At the r²SCAN level, KZr2AsN2 (P-3m1, No. 164) shows an energy of formation of -1.3 eV per atom.
At the r²SCAN level, titanium diphosphide (Pnma, No. 62) shows an energy of formation of -0.9 eV per atom.
According to r2SCAN+rVV10, Na3Mg4CdOF11 (Pm, No. 6) has an energy of formation of -3.3 eV per atom.
At the r²SCAN level, La23ThOTe46 (P1) shows an energy of formation of -1.6 eV per atom.
At the PBEsol level, Sc4Al2O9 (P2_1/c, No. 14) shows an energy of formation of -3.4 eV per atom.
According to r²SCAN, Ti3VReCoO (I41md) has an energy of formation of -1.0 eV per atom.
At the LDA level, Ta3WSi4As4 (P4mm, No. 99) shows an energy of formation of -0.5 eV per atom.
According to r²SCAN, Ni8Al2Si (Cmmm) has an energy of formation of -0.4 eV per atom.